First-principles data

orthorhombic SnO (space group Pmn2₁), sheared by +0.75% between the [100] and [010] axes / HISS / theoretical smallest direct gap: 3.091 eV; vs expt.: unstrained SnO (P4/nmm): smallest direct gap = 2.27 eV
HfSn2PtS8 (space group C2/m), +1.5% biaxial strain in the (100) plane / PET-OMAD-S (machine-learned potential) (remark: without LO-TO splitting) / top optical phonon: 326 cm-1
tetragonal MgCs₂SiTe₄ (space group I4̄2m) / PBEsol / lowest optical phonon at the zone centre (negative if imaginary): 39.86 cm⁻¹ / mean electronic relative permittivity: 6.000 / long-wavelength refractive index (mean over directions): 2.449 / birefringence (extraordinary less ordinary index): 0.183
rhombohedral Mo₂NbTaC₃ (space group R3m) / PET-MAD-S 1.6 (machine-learned potential) / shear modulus (Hill average): 114.9 GPa / Young's modulus (Hill average): 299.3 GPa / elastic constant C11: 417.7 GPa / elastic constant C12: 150.5 GPa / elastic constant C13: 183.1 GPa / elastic constant C33: 408.3 GPa
Nb2RuNiSn2 (space group I-42d) / PBEsol / volume: 18.4 Å³/atom
orthorhombic Al₆Pt₃NbTa₂ (space group Cmmm) / HISS / volume: 15.4 Å³/atom
monoclinic K₄H₂ClBr (space group P2/m), under 8 GPa pressure / LDA / theoretical band gap: 3.89 eV
tetragonal ZnLa₂Ca (space group P4mm) / PET-MAD-S 1.6 (machine-learned potential) / volume: 31.7 Å³/atom